{"compound": "wurtzite gallium nitride", "system": "substitutional indium on the gallium site adjacent to substitutional manganese on the gallium site, charge +2, spin 1, about C1 symmetry, nucleus: Ga with 4 N at 1.92 to 2.03 Å, 3.19 Å from the atom with the most spin", "method": "HSE06", "remark": "the isotropic part lacks core polarization", "A_iso(⁶⁹Ga) [MHz]": 25.2, "Ga-69 dipolar hyperfine constant A_dip (A∥ = A_iso + 2A_dip) [MHz]": 1.75}